DFT results

threefold-coordinated C atom (Si_3≡C•) near the interface of SiO2 on polar 4H-SiC faces, 0.8 Å into the 4H-SiC from interface 2, the C face, (000-1), of 4H-SiC against SiO2, total charge 0, reaction: C• + H2S → C-SH + H
functional: LC-ωPBE
remark: one path at one site in one model; the bonds that change differ from those named; not checked against measurements
initial-state energy relative to the isolated neutral dangling bond and gas-phase H2S: 0.48 eV
ΔETS vs. DB⁰ + H2S(g): 2.75 eV

MFM capacitor at V = 0 (film: Pca21 Hf0.5Zr0.5O2 (001), both electrodes: TiN (111) with N termination), 8 cation planes thick, ordered alloy, rock-salt TiN strained to fit the film, abrupt single-domain model, polarization counted from cubic fluorite, planes counted from the interface that the polarization points away from
functional: r2SCAN+rVV10
remark: not checked against measurements; an electrode reconstructed
average Bader charge of the cations in cation plane 7: 2.67 e
average Bader charge of the cations in cation plane 8: 2.60 e

a-In–Ga–Zn–O with cation ratio In:Ga:Zn = 2:3:1, O atom (neighbours Ga at 1.91 Å (which has 4 O), Zn at 2.08 Å (4 O), In at 2.25 Å (5 O), In at 2.31 Å (5 O); 2.26 Å from the defect) at an O vacancy (charge +2; the missing O was bonded to 1 In and 2 Ga; nearest metals In at 2.2 Å, Ga at 2.2 Å, Ga at 2.3 Å, In at 3.4 Å and Zn at 3.4 Å), 1 eV broadening, energy scale calibrated to ZnO's measured peak
functional: r2SCAN with half a core hole
remark: not checked against measurements; a learned potential made the glass
O K-edge absorption intensity at the top of peak 1 of 3 (as a cross section): 1.05 Mb
oxygen K-edge photoabsorption cross section at peak 2 of 3: 1.01 Mb
σ_peak (O K-edge XAS, peak 3 of 3): 0.46 Mb

β-Si3N4(0001) functionalized with NH2 at 6.0/nm² and NH at 6.0/nm², band of the C-C stretch of CH3 bonded to C (mixed with the antisymmetric Si-N stretch of NH bonded to two Si; the higher in wavenumber of 2 such; one mode per cell) at the reacting site after the step Ru(dmbd)(CO)3 → Ru(dmbd)(CO)2* + CO (dmbd = 2,3-dimethylbutadiene), 1.5 nm² cell
functional: GGA-PBEsol
remark: not checked against measurements; the product may have lower forms
out-of-plane IR intensity per cell: 1.7 km/mol